When the 180° ferroelectric domain wall parallel to (010) in the polar orthorhombic (Pca2_1) phase of ZrO2 (tetragonal-like pattern retained with a half-cell shift of the polar layers, biaxial strain of -2% normal to the polar axis) is calculated with r²SCAN+rVV10 (remark: not checked against measurements), the computed E_g (of a single domain, on the supercell's k-mesh) is 4.38 eV, the computed E_g (with the walls, on the supercell's k-mesh) is 4.33 eV, the ΔE_v (relative to single domain) is 0.07 eV and the conduction band edge relative to a single domain's is 0.02 eV.

We ran LAK on r²SCAN geometries on a Ga atom (bonded to 4 O; 3.42 Å from the defect) at an O vacancy (charge 0; the missing O was bonded to 2 Ga and 1 Zn; nearest metals Ga at 1.3 Å, Ga at 1.7 Å, Zn at 2.3 Å, Ga at 3.1 Å and Zn at 3.1 Å) in In-Ga-Zn oxide (amorphous, 1:3:6 metal atomic ratio) (remark: such values missed their lab check; a learned potential made the glass) and found that its C_Q (e²qQ/h) of ⁷¹Ga is -11.6 MHz.

We ran r²SCAN+rVV10 on the reaction Al* + 3 F* + 2 Sn(acac)2(g) → Al vacancy + AlF(acac)2(g) + 2 SnF(acac)(g) at a top Al atom (originally bonded to 3 O and 3 F) on surface-fluorinated α-Al2O3(0001), 15.3 F nm⁻² (surface unit cell of 1.37 nm²) (remark: this method missed its lab check on which materials etch) and found that its overall ΔE per removed atom is 3.29 eV.

When the removal of one surface atom as SiCl4(g) on reconstructed clean β-Si3N4(0001) surface after replacement of 1.3 N atoms per nm² with 3 Cl each (surface unit cell of 1.50 nm²) is calculated with HSE06//r²SCAN+rVV10 (remark: not checked against measurements; a rebuilt layer, which a real surface needn't reach; an upper bound), the E_rem, lowest value among the sites found, any ligands sourced from the surface is 9.44 eV.

We ran rev-vdW-DF2//r²SCAN+rVV10 on the reaction Al* + F* + Al(CH3)3(g) → Al(CH3)* + AlF(CH3)2(g) at a top Al atom (originally bonded to 5 F) on (11-20) surface of α-AlF3 (surface unit cell of 1.39 nm²) (remark: not checked against measurements) and found that its ligand uptake energy (negative = exothermic) is -0.35 eV.

We ran B2GP-PLYP-D3(BJ)//ωB97X-D3(BJ) on the gas-phase ion-pair formation e⁻ + Hf(MeCp)(NMe2) → Hf(NMe2)⁺ + MeCp⁻ + e⁻ (remark: not checked against measurements; a ground state's spin is unsure) and found that its thermochemical threshold at 0 K is 8.36 eV.

When the gas-phase reaction SiCl(CH3)3 + SiH(OSiH3)3 → SiH(CH3)3 + SiCl(OSiH3)3 (second reactant: a molecular model of a hydride; surface modeled: silica) is calculated with transition-state theory with Eckart tunneling on r²SCAN-D4//ωB97X-D3(BJ) (remark: not checked against measurements), the decadic logarithm of the reaction rate constant in cm³ per molecule per second at 100 °C in the high-pressure limit is -39.1, the decadic logarithm of the reaction rate constant in cm³ per molecule per second at 200 °C in the high-pressure limit is -34.2, the decadic logarithm of the reaction rate constant in cm³ per molecule per second at 300 °C in the high-pressure limit is -30.9 and the decadic logarithm of the reaction rate constant in cm³ per molecule per second at 400 °C in the high-pressure limit is -28.6.

When an O atom (bonded to 4 Zn; 3.03 Å from the defect) at interstitial H (charge -1; as H on metal; nearest metals Zn at 1.7 Å, Zn at 1.7 Å, In at 2.8 Å, Ga at 3.0 Å and Zn at 3.4 Å) in In-Ga-Zn oxide (amorphous, 1:1:4 metal atomic ratio) is calculated with HSE06 on r²SCAN geometries (remark: such values missed their lab check; a learned potential made the glass; usually not the lowest form at this charge), the ¹⁷O quadrupolar coupling constant C_Q is 3.78 MHz.

We ran transition-state theory on HSE06-D3(BJ)//r²SCAN+rVV10 on the reaction OH* + Hacac → acac* + H2O (Hacac = acetylacetone (enol)) on non-crystalline TiO2 with 4.1 surface OH groups per square nanometer (surface cell area 1.46 nm², p = 10 Pa) (remark: not checked against measurements; one patch of a glass that a learned potential made; with estimated vibrations) and found that its −k_B d ln k_des/d(1/T) of the gaseous product at 250 °C is 1.07 eV and its log10 of the rate coefficient for desorption of the gaseous product in s⁻¹ at 250 °C is 6.0.

When a Cl atom (no bond to the surface; accepting 2 H bonds from N) of reacted Cl2 (split into Cl (on Si) and Cl (with no bond to the surface)) on NH2- and H-passivated Si(100)-2×1 (one of each per dimer, NH2 lining one side of the row and H the other) (coverage 0.85 × 10¹⁴ cm⁻²) is calculated with PBEsol ΔSCF on r²SCAN+rVV10 geometries (remark: not checked against measurements; other products may be lower), the Cl 2p3/2 XPS chemical shift referenced to the Cl-bonded Cl atom of gas-phase Cl2 is -6.83 eV.

When an O atom (bonded to 1 Ga and 2 Zn; 3.80 Å from the defect) at interstitial H (charge -1; as H on metal; nearest metals Ga at 1.6 Å, In at 2.3 Å, Zn at 2.7 Å, Ga at 3.0 Å and Ga at 3.0 Å) in InGaZnO4 (amorphous, low density, 4.75 g/cm³) is calculated with DFT-r2SCAN (remark: such values missed their lab check; a learned potential made the glass; usually not the lowest form at this charge; includes a lasting rearrangement of the glass), the ¹⁷O quadrupolar coupling constant C_Q is 5.40 MHz and the asymmetry η_Q of the quadrupole coupling tensor is 0.48.

We ran B2GP-PLYP-D3(BJ)//ωB97X-D3(BJ) on the gas-phase dissociation YCl2(SMe) → YCl2 + SMe (remark: not checked against measurements) and found that its D_0 is 3.72 eV.

When the gas-phase protolysis AlF3 + H2O2 → Al(OOH)F2 + HF is calculated with r²SCAN-D4//ωB97X-D3(BJ) (remark: the same calculation in ωB97M-V missed its lab check on activation energies; the saddle lies below the separated products), the activation enthalpy at 298 K relative to the separated reactants on the singlet surface is -10.5 kJ/mol.

When the reaction Ru(C2H5)Cl3* → RuCl3* + C2H5* on Al-terminated RuAl(100) is calculated with rev-vdW-DF2, the breaking Ru-C bond distance at the TS is 3.51 Å, the modulus of the imaginary harmonic frequency of the transition structure on a rigid slab is 29 1/cm, the net Bader charge of the adsorbate at the transition state is -3.53 e and the ZPVE correction to the forward barrier height is -0.06 eV.

We ran optB88-vdW//rev-vdW-DF2 on the reaction CH3CC* → CH3C* + C* on Ru(0001) (remark: not checked against measurements) and found that its reaction energy with each species adsorbed separately is -0.35 eV.

When Co at the coincidence interface between Ru(0001) and bilayer graphene (1 solute atom/0.82 nm², supercell matching 13:16 surface cells, rotation θ = 13.9°, ε(graphene) = -1%, -1%) is calculated with r²SCAN+rVV10 (remark: not checked against measurements; an idealized interface, with no sites tried inside the graphene), the surface segregation energy E_seg^surf relative to substitution in bulk Ru, solute on the Ru fracture surface (negative if bound) is -0.47 eV.

We ran DFT-r2SCAN on wurtzite Al0.67Sc0.33N with 8.33% Mg and 8.33% Hf on the cation sublattice (relaxed lattice parameters and positions (zero stress), one Al24Sc16Hf4Mg4N48 SQS, no configurational averaging) (remark: not checked against measurements) and found that its a-axis length is 3.352 Å and its c-axis lattice parameter is 4.958 Å.

When the Σ5 (210)[001] symmetric tilt grain boundary in fcc Cu (loaded normal to the GB at 0 K, lateral dimensions fixed, 30-site bicrystal, minimum width 3.6 Å, GB spacing 12 Å, 520 eV cutoff, strain relative to the clean bicrystal length, tension positive) is calculated with DFT-PBEsol (remark: not fully relaxed), the normal stress at 21.75% strain is 13.9 GPa, the normal stress at 22.5% strain is 15.0 GPa and the normal stress at 24% strain is 14.7 GPa.

When the H-P pair (H_i–P_Si) in quartz (SiO2) in P3221 (charge 0, C1 symmetry, local vibrational mode: the highest of 6, mainly a stretch of P-H) is calculated with DFT-r2SCAN, the mode kinetic energy fraction on the defect H is 0.97, the mode kinetic energy fraction on the defect P is 0.03 and the tilt of the defect H atom's oscillation direction away from the c-axis is 69 °.

We ran r²SCAN+rVV10//rev-vdW-DF2 on atomic hydrogen adsorbed on the Rh(111) surface at a cyclopentadienyl precoverage of 1.3 nm⁻² (1.57 nm² surface supercell) (remark: the same calculation in rev-vdW-DF2 missed its lab check on clean surfaces; the slab's lower magnetic state isn't used) and found that its E_form (ref. H2(g)) is -0.64 eV.

We ran PBEsol (partly with r²SCAN force constants) + T-matrix and Boltzmann transport on a substitutional Cl impurity at the As site (ClAs) in zinc-blende GaAs (charge q = 0, with off-site relaxation of Cl, n_def = 1×10²⁰ cm⁻³, T = 300 K, relaxation-time approx.) (remark: the same calculation in r2SCAN missed its lab check; rough, as an atom is too loosely held to be harmonic) and found that its phonon frequency at 50% thermal conductivity accumulation is 1.7 THz and its phonon mean free path Λ corresponding to a normalized cumulative thermal conductivity of 50% is 46 nm.

We ran optB88-vdW//r²SCAN+rVV10 on an inhibitor layer of 1,2,4-triazole (bound by triazole → C2H3N3*) on bare W(110) (1.48 nm² cell) (remark: r2SCAN+rVV10 missed its lab check on layers' densities and losses; sensitive to the site) and found that its ΔE per molecule added, θ = 0 → 0.7 nm⁻² is -4.90 eV, its ΔE per molecule added, θ = 0.7 → 1.3 nm⁻² is -4.52 eV, its ΔE per molecule added, θ = 1.3 → 2 nm⁻² is -4.31 eV, its ΔE per molecule added, θ = 2 → 2.7 nm⁻² is -4.00 eV and its ΔE per molecule added, θ = 2.7 → 3.4 nm⁻² is -2.81 eV.

We ran HSE06 on r²SCAN geometries on Sn-doped GaN (P63mc, 2.78% of Ga sites substituted, 1.2×10²¹ cm⁻³) (periodically repeated neutral dopants, lattice constants fixed at the undoped r2SCAN values, no SOC) (remark: this method missed its lab check) and found that its computed change in E_g with doping (host-like valence edge to host-like conduction edge) is -0.231 eV.

When the gas-phase reaction [Ga(NEtMe)]2 → 2 Ga(NEtMe) is calculated with ωB97M(2)//PBE0-D3(BJ) (remark: not checked against measurements), the dissociation enthalpy (T = 298 K) is 89.0 kJ/mol.